First-principles data

Calculations on manganese substituting for aluminum in ordered In0.125Al0.875N (Cm) (an ordered alloy, on the 4b site with 4 N neighbours at a mean 1.90 Å, with chemical potentials relative to the elements of -1.12 eV for Mn and -3.06 eV for Al) with r²SCAN with HSE06 band edges (remark: not checked against measurements) yield a formation energy at the VBM for charge state +2 of -1.50 eV, a formation energy at the VBM for charge state +1 of -0.58 eV, a formation energy at the VBM for charge state 0 of 0.99 eV, a formation energy at the VBM for charge state -1 of 3.58 eV and a formation energy ΔEf with the Fermi level at the center of the bandgap of 0.99 eV. With r²SCAN+rVV10 with HSE06 band edges + a hydrogenic model with r²SCAN's band mass, we obtain for Ge on In's site in zinc-blende InAs (F-43m) (in the growth that favours it most, with chemical potentials relative to the elements of -0.04 eV for Ge and -0.66 eV for In) (remark: not checked against measurements) a formation energy at the VBM for charge state 0 of 0.27 eV. Calculations on Re on Ta's site in B-Ta2O5 (C2/c) (in the growth that favours it most, with chemical potentials relative to the elements of -0.71 eV for Re and -5.53 eV for Ta) with r²SCAN with HSE06 band edges (remark: the defect may not keep this charge in a larger cell; not checked against measurements) yield a formation energy at the VBM for charge state -4 of 17.09 eV. With r²SCAN with HSE06 band edges, we obtain for interstitial C in tetragonal BaTiO3 (P4mm) (in the growth that favours it most, with chemical potentials relative to the elements of 0 eV for C) (remark: the perfect host is probably unstable at 0 K; a lower state may be missing; not checked against measurements) a formation energy at the VBM for charge state -2 of 11.42 eV and a formation energy ΔEf with the Fermi level at the center of the bandgap of 1.12 eV.